DFT results

compound  symmetry  system  theory  remark  result
eclipsed parallel GaS bilayer (AbbA AbbA stacking)  -  -4% in-plane biaxial strain, sites labeled bottom to top, uppercase for anions and lowercase for cations  r²SCAN+rVV10  not checked against measurements  total energy relative to the AbbA BccB-stacked bilayer 53.60 meV per unit cell; interlayer separation measured between the facing planes of atoms 3.784 Å
near-interface O vacancy in Al2O3/Al0.25Ga0.75N(0001)  -  1.1 Å into the amorphous Al2O3 from interface 1, the Ga face, (0001), of Al0.25Ga0.75N against Al2O3, total charge 0, reaction: the O vacancy + H2 → 2 H on its cations  DFT-HSE06  one path at one site in one model; not checked against measurements  formation energy of the initial state from the neutral site and gas-phase H2 0.88 eV; transition-state energy relative to the isolated neutral site and gas-phase H2 1.09 eV; final-state energy relative to the isolated neutral site and gas-phase H2 -1.09 eV
hexagonal La2O3  P-3m1  F on O's site next to N on O's site, charge -1, spin 1/2, on the O site with 6 La at a mean 2.73 Å and the O site with 4 La at a mean 2.39 Å, about Cs symmetry, nucleus: La with 6 O at 2.37 to 2.97 Å and 1 N at 2.40 Å, 3.82 Å from the atom with the most spin  r²SCAN on HSE06 geometries  this charge is never the stable one; the defect's images may have set the spin's place  net spin within the atom's Voronoi cell 0.090 electrons
silicon vacancy (V_Si) near the interface of SiO2 with (110)-oriented Si0.75Ge0.25 coherently strained to silicon  -  z = 0.8 Å into Si0.75Ge0.25, with z = 0 at interface 1, site surrounded by 1 O and 3 Si nearest neighbours  DFT-HSE06  one site in one model; one charge is only metastable; includes a wider rearrangement of the stack; a charge may be bound only by the small cell; this method missed its lab check; includes rebonding  vertical charge transition level above the Si0.75Ge0.25 VBM (charge +1 → 0) 0.42 eV; reorganisation energy released in charge state 0 after vertical charge transition from +1 0.50 eV; configuration-coordinate difference ΔQ between the +1 and 0 charge states 11.6 amu^½ Å
atomic H adsorbed on Si-terminated tetragonal MoSi2(112) precovered with 3.6 (Cp) per nm²  -  periodic surface cell of 1.65 square nanometres  r²SCAN+rVV10//rev-vdW-DF2  the same calculation in rev-vdW-DF2 missed its lab check on clean surfaces; the search may have missed a lower arrangement of the layer  ΔE_form, H2(g) reference -0.29 eV
InF3(01-12)  -  reaction In* + 3 F* + 3 CH3SH(g) → In vacancy + In(SCH3)3(g) + 3 HF(g) at a top In atom (originally bonded to 6 F), in-plane supercell area: 1.17 nm2  r²SCAN+rVV10  this method missed its lab check on which materials etch  energy change of the overall reaction per etched atom 4.07 eV
lone Pt adatom on stepped Os(0001) at the B step (triangular microfacet)  -  -  transition-state theory on PBEsol with r²SCAN+rVV10's prefactor  the same calculation in r2SCAN+rVV10 missed its lab check on barriers  per-path rate constant for hopping along the foot of the step at 25 °C 0.037 s⁻¹; per-path rate constant for hopping along the foot of the step at 100 °C 18 s⁻¹; per-path rate constant for hopping along the foot of the step at 250 °C 20000 s⁻¹; per-path rate constant for hopping along the foot of the step at 400 °C 980000 s⁻¹
amorphous InZnO_x (In/Zn = 1/3)  -  Zn atom (bonded to 3 O; to 4 O without the defect; 2.50 Å from the defect) at an O vacancy holding one H (charge +1; as H on metal; the missing O was bonded to 1 In and 3 Zn; nearest metals Zn at 1.8 Å, Zn at 2.0 Å, In at 2.4 Å, Zn at 2.5 Å and Zn at 3.0 Å)  DFT-r2SCAN  not checked against measurements; a learned potential made the glass; without the cell's charged background, about 0.2 eV higher per unit of positive charge; with the core hole its sign may differ  Zn 1s XPS binding energy shift (initial-state approximation) referenced to the mean of all Zn sites in the defect-free film 1.20 eV; Zn 1s binding energy shift without final-state effects, relative to the same atom in the absence of the defect 0.96 eV
Si0.5Ge0.5(100)-(2×1), with one F on each dimer atom  -  etch step F2(g) → F (on a further Ge) + F (on its neighbour Si and the site's own Ge), with the surface's Si-Ge (the named bond) parted (the first reaction of F2 near the Ge-Si back bond of (*Si)2(*SiF)GeF), near the site: one Si atom starts bonded to Si at 2.35, Ge at 2.39, Ge at 2.40, Ge at 2.40 Å, 1.22 nm² cell  HSE06-D3(BJ)//r²SCAN+rVV10  r2SCAN+rVV10 missed its lab check on barriers; another bond may react more easily; one random arrangement of the alloy  activation barrier relative to the adsorbed state 0.13 eV; ETS relative to the separated reactants 0.09 eV; energy barrier for the back reaction 4.78 eV; overall activation barrier (maximum energy increase from any state to a subsequent one) 0.13 eV
diamond cubic Si  Fd-3m  complex formed by bismuth on a lattice site and a chlorine interstitial, N↑ − N↓ equivalent to 1 μB at q = +1 and 0 μB at q = 0  DD-r²SCAN  it has rearranged away from the named sites; one charge is never the lowest (negative U); the pair isn't bound at some charges; such values missed their lab check  vertical emission energy for radiative electron capture at charge state +1 0.57 eV; vertical excitation energy from the defect level to the CBM, initial charge state 0 0.83 eV; vertical emission energy for radiative hole capture at charge state 0 0.32 eV; vertical excitation energy from the VBM to the defect level, initial charge state +1 0.57 eV
WS2 (5 layers, AbA CaC AbA BaB AbA)  -  sites labeled bottom to top, uppercase for anions and lowercase for cations  optB86b-vdW  not checked against measurements; this method probably binds layers somewhat too strongly  binding energy per pair of adjacent layers 25.25 meV/Å²
N2OSi2  Cmc2_1  phosphorus-on-silicon substitution, charge state -1, C1 symmetry  DFT-r2SCAN  -  phosphorus–oxygen bond distance in the defect center 1.605 Å; total spin moment m_spin 0 μ_B